Computed values

compound	symmetry	system	measured	theory	result
C5 O1 Ti6 (010)	C2/m, #12	4.5 Å thick film	-	DFT (PBEsol)	surface energy 4.3 J/m2
Cu1 K1 Te1	P-6m2, #187	Va_{K} (q = 0), 24-atom supercell	-	DFT (PBEsol)	theoretical widest gap near the Fermi level 0.692 eV; theoretical gap between filled and empty levels 0.000 eV
ordered Sn0.5Ge0.25Si0.25	P2_1/m, #11	-	-	SevenNet-0+D3(BJ) (machine-learned potential)	shear modulus (Hill average) 12.34 GPa; Young's modulus (Hill average) 34.22 GPa; Poisson's ratio (Hill average) 0.386; Vickers hardness (empirical estimate) 1.864 GPa; longitudinal speed of sound in a polycrystal 3.629 km/s; transverse speed of sound in a polycrystal 1.563 km/s
Cu2 In1 S1 Se2	Cc, #9	-	-	DFT (PBEsol)	density of states within about 0.4 eV of the Fermi level 0.458 states/eV per atom
CoNi3	R-3m	-	-	DFT (r2SCAN)	volume 11 Å³/atom
Mg2Ga5	I4/mmm	neutral Mg-on-Ga antisite (9-fold site), 28-atom cell, Ga-rich	-	DFT (PBEsol)	defect formation energy 0.4 eV
B1 PbSe	-	Pt_{Pb}, doped with 3.7% platinum	undoped PbSe (cubic, Fm-3m): band gap 0.27 eV (300 K)	hybrid DFT (HSE06)	theoretical widest gap near the Fermi level 1.000 eV; theoretical gap between filled and empty levels 1.000 eV; net spin moment of the cell 2 μB; largest spin moment on one atom 0.962 μB
D019 Ti3In	P63/mmc	Ta substituting for In, 1 in 6	-	MACE-MPA-0 (machine-learned potential)	substitution energy 0.8 eV